Simulation summary

Compound & Space group & Theory & Remark & Result \\
\hline
Zr$_5$CuIn$_4$ & P4/mmm, No. 123 & DFT (r2SCAN) & - & reflectance dip wavelength 480 nm; reflectance at the dip 44 % \\
Sc2Pd3Au2 & C2/m & DFT (r2SCAN) & metallic, and in good metals electrons carry most of the heat & B/G 2.69; compressional wave velocity 4.34 km/s; S-wave velocity V$_S$ 2.17 km/s; Debye sound velocity v$_D$ 2.43 km/s; Debye temperature 282 K; minimal lattice thermal conductivity (k$_{min}$) 0.74 W/mK \\
NbV$_5$Mo$_2$ & I4/mmm, No. 139 & DFT (r2SCAN) & - & electronic density of states at the Fermi level N(E$_F$) 1.01 per eV per atom \\
Sr$_3$HfGe$_2$O$_9$ & P$\bar{3}$m1, No. 164 & DFT (r2SCAN) & - & Ge quadrupolar coupling constant C$_Q$ (absolute value) 2.42 MHz; Ge NQR frequency ν$_{NQR}$ (highest line) 0.403 MHz \\
PdCuSn & I4mm & DFT (r2SCAN) & - & width of the hyperbolic frequency range 0.00 eV; mean imaginary dielectric constant ε₂ due to interband transitions at wavelengths of 800 to 2500 nm 31 \\
NiTeS & Pmn21 & DFT (r2SCAN) & - & net spin moment 0.0 μB/atom \\
triple perovskite barium cobalt tantalate & - & r2SCAN+U & - & hole effective mass in the ab plane 4.6 m₀; hole effective mass along the c axis 27 m₀ \\
LaPtTl & P$\bar{6}$2m, No. 189 & DFT (r2SCAN) & - & worst-axis ρ$_{0λ}$ 25.8 ×10⁻¹⁶ Ω m² \\
CoCu14In & Amm2 & DFT (r2SCAN) & - & In 5p electron count per atom (filled states) 2.9; centroid of the occupied In 5p PDOS (E$_F$ = 0) -4.18 eV \\
MgCo$_2$Mn$_2$O$_8$ & Imm2, No. 44 & r2SCAN+U & - & calculated minimum direct energy gap 2.11 eV \\
RaLaNiRuO6 & I-4 & r2SCAN+U & - & electron effective mass for density of states calculations 11 m₀; N$_C$ (300 K) 8.8e+20 cm⁻³; energy difference from the first conduction band to the next with the same spin 0.06 eV; valence-band hole effective mass 3.5 m₀; hole DOS mass m$_{dh}$ 3.0 m₀; valence-band effective DOS at 300 K 1.3e+20 cm⁻³ \\
K$_3$Cu$_3$As$_2$ & R$\bar{3}$m, No. 166 & DFT (r2SCAN) & - & calculated volume deformation potential of the minimum direct band gap 2.98 eV; bulk modulus (K) 27.2 GPa \\
RaHf(PO$_4$)$_2$ & C2/m, No. 12 & DFT (r2SCAN) & - & radium electric field gradient (V$_{zz}$) -12.5 ×10²¹ V/m²; η$_Q$(Ra) 0.07; hafnium electric field gradient (V$_{zz}$) -13.4 ×10²¹ V/m²; η$_Q$(Hf) 0.36; Hf quadrupolar coupling constant C$_Q$ (absolute value) 1088 MHz; Hf NQR frequency ν$_{NQR}$ (highest line) 230 MHz \\
CaCoF6 & R-3 & r2SCAN+U & - & Co 3d electron count per atom (filled states) 6.6; occupied Co 3d band center relative to the valence band maximum -3.46 eV; F 2p electron count per atom (filled states) 5.6; occupied F 2p band center relative to the valence band maximum -2.01 eV \\
LaNi2SbP & P4/nmm & DFT (r2SCAN) & - & La 5d electron count per atom (filled states) 2.4; centroid of the occupied La 5d PDOS (E$_F$ = 0) -3.22 eV; La 4f electron count per atom (filled states) 0.2; centroid of the occupied La 4f PDOS (E$_F$ = 0) -2.09 eV; Ni 3d electron count per atom (filled states) 8.9; centroid of the occupied Ni 3d PDOS (E$_F$ = 0) -2.10 eV \\
MnSbTe & P3m1 & r2SCAN+rVV10 & - & average QTAIM charge of Mn 0.64 e; average QTAIM charge of Sb -0.17 e; average QTAIM charge of Te -0.47 e \\
La8FeSn2 & C2/m & DFT (r2SCAN) & - & mean local plus induced spin moment per Fe atom 1.42 μ_B \\
CaLaMnCrO$_6$ & Pc, No. 7 & r2SCAN+U & - & shear modulus 105 GPa; E-modulus 266 GPa; negative ratio of transverse to axial strain 0.27; density 5.73 g/cm³; bulk modulus (K) 191 GPa; A^U 0.03 \\
CuZnSb$_2$ & P$\bar{3}$m1, No. 164 & DFT (r2SCAN) & - & absorption cross section per unit volume of a small sphere in water from 400 to 700 nm 15 μm²/μm³; absorption cross section per unit volume of a small sphere in water from 700 to 1350 nm 2.2 μm²/μm³ \\
Sr2Mg6Ge3 & P-62m & DFT (r2SCAN) & - & electronic density of states at the Fermi level N(E$_F$) 0.29 per eV per atom \\
CoNiPdPt & I-4m2 & DFT (r2SCAN) & - & bulk elastic modulus 206 GPa \\
Ca$_2$Rh$_5$InAs$_2$ & P4/mbm, No. 127 & DFT (r2SCAN) & - & average QTAIM charge of Ca 1.37 e; average QTAIM charge of Rh -0.56 e; average QTAIM charge of In 0.41 e; average QTAIM charge of As -0.18 e \\
ZnZrTe$_2$ & Amm2, No. 38 & DFT (r2SCAN) & - & average QTAIM charge of Zn 0.15 e; average QTAIM charge of Zr 1.58 e; average QTAIM charge of Te -0.86 e \\
Fe$_5$CuAl$_6$ & Cmmm, No. 65 & DFT (r2SCAN) & - & C11 203 GPa; C12 121 GPa; C13 98.2 GPa; C22 206 GPa; C23 94.5 GPa; C33 194 GPa \\